Within HSE06, a Fe interstitial defect in hafnon (hafnium orthosilicate) is found to have a nearest-neighbour distance dNN of Fe (neighbour: O), charge +3 of 1.90 Å, a nearest-neighbour distance dNN of Fe (neighbour: O), charge +2 of 1.97 Å, a nearest-neighbour distance dNN of Fe (neighbour: O), charge +1 of 1.99 Å, a nearest-neighbour distance dNN of Fe (neighbour: O), charge 0 of 2.01 Å, a nearest-neighbour distance dNN of Fe (neighbour: O), charge -1 of 1.94 Å and a nearest-neighbour distance dNN of Fe (neighbour: O), charge -2 of 1.95 Å. Within r²SCAN, Fe substituting for Al in YAG (yttrium aluminum garnet) (space group #230) (24d site, 4-fold O coordination, mean distance 1.77 Å) is found to have a nearest-neighbour distance dNN of Fe (neighbour: O), charge 0 of 1.87 Å, a Fe displacement from the ideal lattice site, charge state 0 of 0.01 Å, a nearest-neighbour distance dNN of Fe (neighbour: O), charge -1 of 1.95 Å, a Fe displacement from the ideal lattice site, charge state -1 of 0.00 Å, a nearest-neighbour distance dNN of Fe (neighbour: O), charge -2 of 1.99 Å and a Fe displacement from the ideal lattice site, charge state -2 of 0.00 Å.